Relaxed structures from a DFT study of interstitial F next to interstitial F in InGaZnO4 (P2/m)

They can include metastable forms and reference structures, such as a clean host or a free molecule. Learned potentials proposed many of the starting structures, and made any amorphous part.

A periodic cell (F2Ga24In24O96Zn24, charge -2), relaxed in HSE06:
170
Lattice="-6.6269 -7.6318 8.5523 -6.6422 7.5823 -8.6074 -3.3892 -9.5682 -8.6349" pbc="T T T"
O -9.952 -1.925 -14.892
Ga -8.354 -2.889 -14.685
O -13.35 -5.807 -12.848
O -10.022 -0.055 -12.751
O -9.976 -5.802 -12.656
O -6.73 -5.743 -12.718
O -11.649 -2.939 -12.688
O -8.346 -2.911 -12.739
O -8.343 2.787 -12.654
In -11.678 -4.87 -11.745
In -9.998 -1.998 -11.663
In -8.36 -4.842 -11.624
In -6.693 -1.952 -11.582
In -8.35 0.888 -11.638
O -11.719 -6.794 -10.72
O -10.027 -3.954 -10.564
O -6.716 -3.877 -10.619
O -8.376 -1.017 -10.617
O -8.363 -6.777 -10.545
Zn -13.329 -4.078 -8.769
Zn -11.674 -6.839 -8.742
Zn -5.043 -6.716 -8.694
Zn -9.729 2.008 -8.71
Ga -8.232 4.79 -8.66
Ga -8.358 -6.801 -8.612
Ga -10.028 -4.02 -8.627
Zn -6.688 -3.853 -8.64
Ga -11.703 -1.168 -8.615
Zn -8.443 -0.977 -8.625
Ga -5.003 -0.993 -8.56
Ga -6.585 1.918 -8.63
O -13.422 -7.743 -8.465
O -6.739 -7.741 -8.422
O -8.388 -4.927 -8.402
O -10.064 -2.219 -8.378
F -10.358 0.155 -8.354
O -6.662 3.79 -8.394
O -9.965 -7.712 -8.318
O -11.621 -4.939 -8.293
O -4.97 -4.785 -8.29
O -6.633 -1.906 -8.286
O -8.096 0.996 -8.268
O -13.392 -9.621 -6.463
O -6.744 -9.618 -6.461
O -15.035 -6.805 -6.464
O -8.381 -6.812 -6.451
O -9.961 -9.594 -6.36
O -10.048 -3.992 -6.411
O -3.399 -3.875 -6.426
O -6.61 -3.826 -6.352
O -11.704 -1.05 -6.439
O -8.267 -0.953 -6.37
O -5.045 -0.993 -6.441
O -6.654 1.888 -6.353
O -11.603 -6.784 -6.324
O -4.969 -6.684 -6.34
O -9.866 1.917 -6.322
O -8.294 4.725 -6.341
Ga -8.34 -10.553 -6.166
Ga -11.645 -4.897 -6.156
O -13.25 -3.951 -6.215
Zn -10 -2.003 -6.174
Ga -6.653 -1.925 -6.178
Ga -8.259 0.945 -6.179
O -4.938 4.824 -6.244
Zn -5.022 -10.506 -6.057
Zn -13.339 -7.708 -6.057
Ga -9.983 -7.721 -6.135
Ga -3.364 -7.642 -6.073
Zn -8.322 -4.858 -6.091
Ga -4.995 -4.8 -6.121
Zn -11.697 -10.528 -6.036
Zn -6.665 -7.691 -6.029
Zn -4.987 0.939 -6.014
Zn -6.617 3.802 -6.007
O -13.317 -1.973 -4.269
O -8.347 -10.528 -4.215
O -9.98 -7.7 -4.195
O -11.637 -4.87 -4.214
O -5.011 -4.816 -4.189
O -9.956 -1.939 -4.167
O -6.656 -1.941 -4.225
O -8.296 0.9 -4.212
O -10.015 -13.363 -4.133
O -13.306 -7.686 -4.07
O -8.306 -4.809 -4.123
O -3.332 -1.925 -4.09
O -11.601 0.924 -4.141
O -11.646 -10.495 -4.048
O -6.638 -7.656 -4.046
O -4.969 0.902 -4.02
In -13.295 -3.872 -3.193
In -9.987 -3.854 -3.181
In -11.638 -1.003 -3.197
In -11.671 -12.439 -3.099
In -8.36 -12.449 -3.144
In -6.672 -9.586 -3.059
In -11.643 -6.737 -3.101
In -8.321 -6.71 -3.069
In -6.674 -3.829 -3.117
In -3.359 -3.833 -3.084
In -8.328 -0.989 -3.136
In -6.642 1.846 -3.064
In -9.965 1.854 -3.135
In -3.322 1.877 -3.06
In -9.982 -9.58 -3.037
In -4.992 -1.001 -3.044
In -5.041 -6.718 -2.938
O -11.657 -2.903 -2.165
O -11.687 -14.377 -2.128
O -6.711 -11.542 -2.124
O -8.343 -8.633 -2.061
O -10.011 -5.746 -2.131
O -3.363 -5.726 -2.052
O -5.026 -2.909 -2.059
O -6.688 -0.078 -2.067
O -8.367 -14.358 -2.021
O -9.99 -11.498 -1.975
O -4.966 -8.713 -1.987
O -11.642 -8.609 -1.951
O -13.274 -5.735 -2.007
O -6.722 -5.645 -2.003
O -8.373 -2.866 -2.025
O -1.643 -2.849 -1.976
O -9.987 -0.048 -2.006
O -3.314 -0.044 -1.931
Zn -10.091 -5.635 -0.17
Zn -11.64 -2.825 -0.188
Ga -8.392 -14.373 -0.083
Zn -8.065 -8.456 -0.067
O -6.315 -7.448 -0.114
Zn -5.027 -2.996 -0.052
Ga -8.426 -2.835 -0.092
Zn -6.636 -0.082 -0.081
Ga -10 -0.034 -0.065
Ga -10.002 -11.467 -0.029
Ga -6.809 -5.709 -0.016
Ga -3.334 -0.052 0.008
O -9.975 -15.271 0.248
O -8.43 -12.519 0.168
O -10.02 -9.598 0.17
O -11.676 -6.728 0.172
O -6.902 -3.765 0.212
O -8.405 -0.983 0.17
O -1.674 -0.946 0.223
F -4.997 -5.202 0.279
O -9.997 -3.736 0.297
O -3.141 -3.641 0.333
O -4.927 -0.982 0.307
O -11.59 -0.93 0.273
O -6.598 -9.864 0.389
O -8.525 -6.482 0.405
O -8.236 -8.55 2.197
O -6.707 -5.758 2.194
O -8.403 -2.864 2.254
O -4.916 -2.857 2.261
Ga -6.645 -9.61 2.369
Zn -9.939 -9.544 2.447
Ga -8.34 -6.644 2.389
O -9.966 -5.636 2.416
Ga -3.264 -3.788 2.428
Zn -8.336 -12.454 2.513
Zn -4.98 -6.677 2.458
Ga -9.975 -3.783 2.515
Zn -6.684 -3.817 2.475
O -8.323 -6.702 4.373
In -8.304 -8.598 5.443
In -6.644 -5.732 5.444
O -6.651 -7.65 6.456
Zn -6.622 -7.595 8.432
